amorphous InGaZnO4 with a low mass density of 5.24 g cm⁻³, O atom (bonded to 2 Ga and 1 Zn; 2.84 Å from the defect) at an O vacancy holding one H (charge -1; as H on metal; the missing O was bonded to 2 In and 1 Ga; nearest metals Ga at 1.8 Å, In at 2.2 Å, In at 2.5 Å, Ga at 3.2 Å and In at 3.5 Å) / r2SCAN (remark: such values missed their lab check; a learned potential made the glass; metals trap two of the electrons, and in HSE06 such forms are almost never as stable as charge +1; includes a lasting rearrangement of the glass) / ¹⁷O quadrupolar coupling constant C_Q 5.35 MHz / asymmetry parameter η of the electric field gradient tensor 0.64